At the r2SCAN level, TlLaCdSe3 (space group R3m) shows a ΔHf of -1.34 eV/atom.

At the r²SCAN+rVV10 level, KLi2Cu3As2 (space group R-3m) shows a V/N of 19.1 Å3/atom.

At the HSE06 level, AlSi3As (space group Cc) shows a calculated energy gap of 1.14 eV.

According to PBEsol, at 300 K with vibrations, YSc (space group Fd-3m) has a V(300 K) from PBEsol including phonons of 27.35 Å3/atom.

At the HSE06 level, ScAcO3 (space group Imma) shows a calculated energy gap of 5.72 eV.

At the strained cells' stresses (r²SCAN) level, RbAuS (space group Cmcm) (temperature: 300, bands: hse06, carriers: holes, doping: 19) shows a longitudinal elastic constant supplied to AMSET of 28 GPa.

At the r²SCAN, of the electrons alone, at long wavelengths level, delafossite CuAlO2 (space group R-3m) shows a refr. index of 2.291 and a linear birefringence of 0.358.

According to r²SCAN, of the electrons alone, at long wavelengths, PbSb2O6-type calcium metaantimonate (space group P-31m) has a refr. index of 1.833 and a linear birefringence of 0.179.

According to r²SCAN+rVV10 with independent particles and HSE06's gap, at long wavelengths, Li3TaSe4 (space group P-43m) has a long-wavelength birefringence in the independent-particle approximation of 0.000 and an index of refraction n(λ → ∞) at the independent-particle level of 2.04.

At the r²SCAN+rVV10 level, Na3VSe3S (space group R3c) shows a V/N of 23.6 Å3/atom.

According to at 0 K, r²SCAN, CsCd(NO2)3 (space group R3) has a maximum rij^S of 2.88 pm/V, a largest product of refractive index cubed and clamped Pockels coefficient of 13.9 pm/V and a maximum clamped electro-optic figure of merit n³r/ε (ε along the field) of 2.48 pm/V.

At the r²SCAN+rVV10 level, SnSe2 (space group I-42d) shows a magnetization M of 0.00 μB/atom.